DFT results

Compound, Symmetry, System, Method, Remark, γ_surf [J m⁻²], observed
AgCu2PS4, I-4, (110) surface, r2SCAN, perhaps lowered by a distortion, 0.40, -
chalcopyrite silver gallium disulfide, I-42d, (110) surface, r²SCAN+rVV10, -, 0.59, -
Cu2Ga2Te3S, C2, (30-1) surface, r²SCAN+rVV10, -, 0.56, -
SrBiFeTiO6, R3, (02-21) surface, r2SCAN, -, 1.10, -
Mg2Sn2AsP3, C2, (310) surface, r²SCAN+rVV10, may be polar, 0.96, -
LaYO2(O2), P21/m, (11-1) surface, r2SCAN, -, 0.78, -
c-elemental silicon, -, (211) surface, r2SCAN, -, 1.66, Si (Fd-3m): surface energy 1.24 J/m²
Cu2SiTe2Se, Cc, (101) surface, r²SCAN+rVV10, -, 0.49, -
YAlC, Cmcm, (130) surface, r2SCAN, -, 1.36, -
Cu8SiS6, Pmn21, (100) surface, r2SCAN, -, 0.33, -
MgFeCo, Imma, (112) surface, r2SCAN, -, 1.82, -
NiAl2, I4/mmm, "(116) surface, non-spin-polarized", r2SCAN, -, 1.79, -
Cu6CdFe2Sn3S12, I-4, (112) surface, r2SCAN, may be polar, 0.49, -
PbLu2Se4, Pnma, (001) surface, r2SCAN, -, 0.54, -
orthorhombic yttrium nickelate, -, (11-2) surface, r2SCAN, -, 1.46, -
Nb2AlC MAX phase, P63/mmc, (10-11) surface, r2SCAN, -, 2.40, -
Ag2HgSiS4, Pna21, (210) surface, r2SCAN, -, 0.22, -
AgCuZnGeTe4, I-4, (101) surface, r²SCAN+rVV10, -, 0.48, -
La2Pd4Cu3, Cmce, (041) surface, r2SCAN, -, 1.16, -
Pd13Te2, P-1, (010) surface, r2SCAN, -, 1.09, -
BaMg5Au2, Immm, (001) surface, r2SCAN, -, 0.75, -
SrHgCl4, I41/a, (103) surface, r2SCAN, -, 0.25, -
Co7Ir, Fm-3m, (331) surface, r2SCAN, -, 2.58, -
hexagonal manganese monoantimonide, -, (10-11) surface, r2SCAN, -, 0.79, -